Within r2SCAN, Li3 Pm2 Se6 Tb1 [C2/m, No. 12] is found to have a m*_DOS (electrons) of 1.1 m_0, a Nc at 300 K of 3e+19 per cm³, an energy of the next conduction band above the lowest one of 0.53 eV, a hole effective mass of 0.75 m_0, a hole density-of-states effective mass of 1.7 m_0 and an effective density of states in the valence band at 300 K of 5.6e+19 per cm³.

As1 In1 N2 Zr4 [P-6m2, No. 187] was studied in r2SCAN, where its absolute value of the nuclear quadrupole coupling constant of arsenic equals 7.89 MHz, its highest-frequency As NQR line equals 3.94 MHz, its nitrogen electric field gradient (Vzz) equals -0.19 ×10²¹ V/m², its EFG asymmetry (N) equals 0.00, its absolute value of the nuclear quadrupole coupling constant of nitrogen equals 0.094 MHz and its highest-frequency N NQR line equals 0.071 MHz.

Within r2SCAN, Na2 O12 Te4 W1 [C2/c, No. 15] is found to have an incompressibility of 39 GPa.

Within r2SCAN+U+rVV10, RbNiInBr6 [P312] is found to have a minimum nickel–bromine bond distance d_min of 2.57 angstrom, a minimum indium–bromine bond distance d_min of 2.68 angstrom and a minimum rubidium–bromine bond distance d_min of 3.37 angstrom.

Within HSE06, As4 Ba3 Sn2 [C2/c, No. 15] is found to have a computed direct gap Eg^dir of 1.11 eV, a computed fundamental gap including spin–orbit effects of 1.04 eV and a computed spin-orbit-corrected direct band-gap energy of 1.08 eV.

Cl1 I3 [Cmc21, No. 36] was studied in r2SCAN+rVV10 shifted to the HSE06 gap, where its n(0) equals 2.30, its ion-clamped dielectric constant equals 5.29, its n(589 nm) equals 2.65, its optical anisotropy Δn in the long-wavelength limit equals 1.077, its Δn(589 nm) equals 1.564 and its direct-transition absorption onset at α = 1 × 10⁴ cm⁻¹ equals 2.59 eV.

Nb2 Ni1 V3 [R-3m, No. 166] was studied in r2SCAN, where its net spin moment equals 0.0 μ_B/atom.

Within r2SCAN, Al4 Ca1 Sr1 [F-43m, No. 216] is found to have a 3p orbital population per Al atom (occupied states) of 2.5 and an occupied Al 3p band center relative to the Fermi level of -2.61 eV.

Within r2SCAN+rVV10, Br4 Np1 O1 [I4/m, No. 87] is found to have a largest local spin moment inside an integration sphere of 1.26 μ_B.

The 121Sb Mössbauer spectrum of Ca4Cu3Sb8 [P-4m2] was studied in r2SCAN+rVV10, where its average isomer shift relative to InSb equals -0.62 mm/s.

C6H14N4O2 [C2/c, No. 15] was studied in r2SCAN+rVV10 shifted to the HSE06 gap, where its direct-transition absorption onset at α = 1 × 10⁴ cm⁻¹ equals 6.82 eV, its computed excess of the optical onset over the energy gap equals 0.13 eV, its direct-transition absorption onset at α = 10 × 10⁴ cm⁻¹ equals 6.94 eV, its absorption coefficient at 589 nm from direct transitions equals 0.00 per μm and its ideal solar cell efficiency for a 0.5 μm thick absorber with direct absorption only equals 0.0 %.

Dy1 N3 O9 [P21/c, No. 14] was studied in HSE06 (remark: 4f levels left out), where its computed Eg equals 5.3 eV.